According to r²SCAN+rVV10, AcSCl (Pnma, #62) has a density ρ of 5.61 g/cm3, a decomposition energy (negative if stable) of 5 meV per atom and an energy of cohesion of 5.47 eV atom⁻¹. At the r²SCAN+rVV10 level, SnAs7 (R-3m, #166) shows a density ρ of 5.84 g/cm3, a decomposition energy (negative if stable) of 23 meV per atom, an energy of cohesion of 3.12 eV atom⁻¹ and a density of states at the Fermi level of 0.27 per eV per atom. According to r²SCAN+rVV10, Hg7EuP16 (P-6m2, #187) has a density ρ of 6.59 g/cm3, a decomposition energy (negative if stable) of 108 meV per atom, an energy of cohesion of 2.72 eV atom⁻¹ and a density of states at the Fermi level of 0.33 per eV per atom. According to r²SCAN, CaCdZn2F8 (I-4) has a density ρ of 4.82 g/cm3, a decomposition energy (negative if stable) of 19 meV per atom and an energy of cohesion of 4.03 eV atom⁻¹.